First-principles data

KLiTe (P-6m2); PBEsol; enthalpy of formation -0.99 eV/atom
TiCuAl (Imma); HSE06; enthalpy of formation -0.37 eV/atom
Cd2SnGeN4 (I-4); LDA; enthalpy of formation -0.17 eV/atom
W6MoSn (Pm-3); MS1; enthalpy of formation 0.27 eV/atom
TiCoIrSn (I-4m2); r2SCAN+rVV10; enthalpy of formation -0.45 eV/atom
ScCoNi2B2 (Cccm); MACE-MPA-0 (machine-learned potential); enthalpy of formation -0.54 eV/atom
CoPd2Si6 (P-3m1); SCAN; enthalpy of formation -0.30 eV/atom
GaAlS3 (Cmc21); rVV10; enthalpy of formation -0.99 eV/atom
BeCd2Zn2Te5 (Imm2); r2SCAN; enthalpy of formation -0.51 eV/atom
ZnIn3PTe4 (P1); r2SCAN+D3(BJ); enthalpy of formation -0.45 eV/atom
Li2Ga2Se3Te (C2); optB88-vdW (remark: doubtful: it includes the strain energy of another functional's geometry); enthalpy of formation -0.86 eV/atom
MgZn3Se4 (P-43m); vdW-DF3-opt2; enthalpy of formation -0.81 eV/atom
Y3In3ZrTe8 (R-3m); HSE06 (remark: doubtful: it includes the strain energy of another functional's geometry); enthalpy of formation -1.13 eV/atom
W3Mo6Mn2Cr (Imm2); PBEsol; enthalpy of formation 0.08 eV/atom
Mg2Rh (C2/c); PET-OMAD-S (machine-learned potential); enthalpy of formation -0.31 eV/atom
WRuCoIr (Pmmm); HSE06 (remark: doubtful: the cells may be in different spin or electronic states, so their differences needn't come from the stated change); enthalpy of formation 0.00 eV/atom